Task: estimate the r²SCAN result for an Y0.7Nd0.3O1.5/1L WSe2 stack (remark: a learned potential made the glass; this method failed its lab check).
Answer: insulator density 5.416 g/cm³ and insulator's optical permittivity 3.856

Q: What does r²SCAN give for a BGaO3/1L MoS2 stack (remark: a learned potential made the glass; this method failed its lab check)?
A: The insulator density is 3.214 g/cm³ and the insulator's optical permittivity is 2.540.

Task: estimate the r²SCAN result for an Al0.6Be0.4O1.3/4H-SiC stack (remark: a learned potential made the glass).
Answer: insulator density 2.639 g/cm³ and insulator's optical permittivity 2.576

Q: What does r²SCAN give for amorphous Ta0.6Ca0.4O1.9 on GaN (remark: a learned potential made the glass)?
A: The insulator density is 5.739 g/cm³ and the insulator's optical permittivity is 3.424.

Task: estimate the r²SCAN result for a Hf0.9Sc0.1O1.95/GaN stack (remark: a learned potential made the glass).
Answer: insulator density 8.464 g/cm³ and insulator's optical permittivity 4.087

Q: What does r²SCAN give for a Zn0.7Ti0.3O1.3/4H-SiC stack (remark: a learned potential made the glass)?
A: The insulator density is 4.759 g/cm³ and the insulator's optical permittivity is 4.250.

Q: What does r²SCAN give for a Hf0.8Al0.2O1.9/Ge stack (remark: a learned potential made the glass; this method failed its lab check)?
A: The insulator density is 7.823 g/cm³ and the insulator's optical permittivity is 3.777.

Q: What does r²SCAN give for a Zn0.8Ga0.2O1.1/GaN stack (remark: a learned potential made the glass)?
A: The insulator density is 5.078 g/cm³ and the insulator's optical permittivity is 3.863.

Q: What does r²SCAN give for amorphous Sm0.9Al0.1O1.5 on GaN (remark: a learned potential made the glass)?
A: The insulator density is 6.798 g/cm³ and the insulator's optical permittivity is 3.890.

Task: estimate the r²SCAN result for an Y0.8Si0.2O1.16N0.29/4H-SiC stack (remark: a learned potential made the glass).
Answer: insulator density 4.626 g/cm³ and insulator's optical permittivity 3.955

Task: estimate the r²SCAN result for amorphous LaPO4 on Ge (remark: a learned potential made the glass; this method failed its lab check).
Answer: insulator density 4.287 g/cm³ and insulator's optical permittivity 3.006

Q: What does r²SCAN give for a Hf0.1Si0.9O2/4H-SiC stack (remark: a learned potential made the glass)?
A: The insulator density is 2.778 g/cm³ and the insulator's optical permittivity is 2.253.